r²SCAN on HSE06 geometries gives a Cr atom occupying a Hf lattice site in HfZrO₄ (HZO) (Pc) (polar orthorhombic phase, Hf and Zr in alternate (001) planes, charge -2, spin 2, about C1 symmetry, nucleus: Cr with 5 O at 2.05 to 2.28 Å, part of the defect and with the most spin) (remark: transition-metal guests' couplings missed their lab check; the orbital term is left out, and may be large; in a test radical the isotropic part was over 25% off the all-electron value) a Fermi contact hyperfine coupling of ⁵³Cr of 19.8 MHz and a chromium-53 anisotropic hyperfine coupling T (A∥ = a_iso + 2T) of -5.80 MHz.